{"formula": "SrHo5IO12", "sg": "P1", "xc": "DFT (PBE)", "E_f [eV per atom]": -2.8}